* clean (111) surface of rhodium, surface Rh atom (bonded to 9 Rh, and to O of the adsorbate; 0.1 Å above the adsorbate-free surface's top heavy atom; one of 3 alike) beside intact adsorbed Ti(OMe)4, surface concentration Γ = 1.01 nm⁻²: PBEsol ΔSCF on r²SCAN+rVV10 geometries (remark: its lab check passed, but had no case like this) Rh 3d5/2 binding energy (referenced to the Fermi level, calibrated to one measured line) 307.11 eV, EB(Rh 3d5/2) − EB(substrate Rh 3d5/2) -0.11 eV